We ran LAK on r2SCAN geometries on a Zn atom (bonded to 4 O; 3.73 Å from the defect) at an O vacancy holding one H (charge +1; as H on metal; the missing O was bonded to 3 In and 1 Ga; nearest metals Ga at 1.8 Å, In at 2.4 Å, In at 2.5 Å, In at 2.5 Å and Ga at 3.6 Å) in amorphous In-Ga-Zn-O (In:Ga:Zn = 2:1:2) (remark: such values missed their lab check; a learned potential made the glass) and found that its quadrupole coupling C_Q of ⁶⁷Zn is 18.8 MHz.
We ran HSE06 on r2SCAN geometries on a Zn atom (bonded to 4 O; 2.74 Å from the defect) at an O vacancy holding one H (charge +1; as H on metal; the missing O was bonded to 2 In and 2 Zn; nearest metals In at 2.1 Å, Zn at 2.2 Å, In at 2.5 Å, Zn at 2.7 Å and Zn at 2.7 Å) in amorphous InZnO_x (In/Zn = 1/3) (remark: such values missed their lab check; a learned potential made the glass) and found that its quadrupole coupling C_Q of ⁶⁷Zn is 35.1 MHz.
We ran DFT (r2SCAN) on a Zn atom (bonded to 4 O; 3.79 Å from the defect) at an O vacancy holding one H (charge -1; as H on metal; the missing O was bonded to 1 In, 1 Ga and 2 Zn; nearest metals Zn at 1.9 Å, Ga at 1.9 Å, In at 2.3 Å, Zn at 2.4 Å and Ga at 3.5 Å) in low-density amorphous structure of InGaZnO4 at 5.53 grams per cubic centimetre (remark: such values missed their lab check; a learned potential made the glass; it may ionize in a larger cell; metals trap two of the electrons, and in HSE06 such forms are almost never as stable as charge +1) and found that its quadrupole coupling C_Q of ⁶⁷Zn is 35.5 MHz and its field-gradient asymmetry η is 0.55.
When a Zn atom (bonded to 5 O at 1.93 to 2.34 Å) in amorphous GaZnO_x (Ga/Zn = 1/5) (undefected host, quenched structure no. 2) is calculated with DFT (r2SCAN) (remark: such values missed their lab check; a learned potential made the glass), the quadrupole coupling C_Q of ⁶⁷Zn is -30.9 MHz and the field-gradient asymmetry η is 0.60.
We ran HSE06 on r2SCAN geometries on a Zn atom (bonded to 4 O; 3.80 Å from the defect) at an O vacancy (charge 0; the missing O was bonded to 1 In, 1 Ga and 2 Zn; nearest metals Ga at 1.7 Å, In at 1.8 Å, Zn at 1.9 Å, Zn at 2.8 Å and Zn at 2.9 Å) in amorphous In-Ga-Zn-O (In:Ga:Zn = 5:1:6) (remark: such values missed their lab check; a learned potential made the glass) and found that its quadrupole coupling C_Q of ⁶⁷Zn is 22.2 MHz.
We ran DFT (r2SCAN) on a Zn atom (bonded to 4 O at 1.88 to 2.01 Å) in amorphous GaZnO_x (Ga/Zn = 5/1) (undefected host, quenched structure no. 1) (remark: such values missed their lab check; a learned potential made the glass; the sign means little, as η is near 1) and found that its quadrupole coupling C_Q of ⁶⁷Zn is -29.5 MHz and its field-gradient asymmetry η is 0.90.
When a Zn atom (bonded to 4 O; 2.29 Å from the defect) at interstitial H (charge -1; as H on metal; nearest metals Zn at 1.7 Å, In at 1.9 Å, Zn at 2.3 Å, In at 2.7 Å and In at 3.3 Å) in amorphous In-Ga-Zn-O (In:Ga:Zn = 3:1:1) is calculated with DFT (r2SCAN) (remark: such values missed their lab check; a learned potential made the glass; usually not the lowest form at this charge; includes a lasting rearrangement of the glass), the quadrupole coupling C_Q of ⁶⁷Zn is 30.8 MHz and the field-gradient asymmetry η is 0.63.
We ran r2SCAN with semicore states on a Zn atom (bonded to 5 O at 1.96 to 2.11 Å) in amorphous In-Ga-Zn-O (In:Ga:Zn = 2:2:1) (undefected host, quenched structure no. 3) (remark: such values missed their lab check; a learned potential made the glass) and found that its quadrupole coupling C_Q of ⁶⁷Zn is 30.3 MHz.
We ran LAK on r2SCAN geometries on a Zn atom (bonded to 4 O; 2.99 Å from the defect) at an O vacancy (charge +2; the missing O was bonded to 1 In and 2 Ga; nearest metals Ga at 1.7 Å, Ga at 2.1 Å, In at 2.8 Å, Zn at 3.0 Å and Ga at 3.4 Å) in amorphous In-Ga-Zn-O (In:Ga:Zn = 1:4:1) (remark: such values missed their lab check; a learned potential made the glass; the sign means little, as η is near 1) and found that its quadrupole coupling C_Q of ⁶⁷Zn is 24.6 MHz.
We ran HSE06 on r2SCAN geometries on a Zn atom (bonded to 4 O at 1.93 to 2.06 Å) in amorphous In-Ga-Zn-O (In:Ga:Zn = 1:3:6) (undefected host, quenched structure no. 3) (remark: such values missed their lab check; a learned potential made the glass) and found that its quadrupole coupling C_Q of ⁶⁷Zn is 27.2 MHz.
We ran LAK on r2SCAN geometries on a Zn atom (bonded to 4 O; 2.81 Å from the defect) at interstitial H (charge -1; as H on metal; nearest metals Zn at 1.7 Å, Ga at 1.7 Å, Zn at 2.8 Å, Zn at 2.9 Å and Ga at 3.1 Å) in amorphous In-Ga-Zn-O (In:Ga:Zn = 5:1:3) (remark: such values missed their lab check; a learned potential made the glass; usually not the lowest form at this charge; includes a lasting rearrangement of the glass) and found that its quadrupole coupling C_Q of ⁶⁷Zn is -29.0 MHz.
When a Zn atom (bonded to 4 O at 1.90 to 2.11 Å) in amorphous In-Ga-Zn-O (In:Ga:Zn = 1:1:2) (undefected host, quenched structure no. 1) is calculated with r2SCAN with semicore states (remark: such values missed their lab check; a learned potential made the glass), the quadrupole coupling C_Q of ⁶⁷Zn is -24.7 MHz.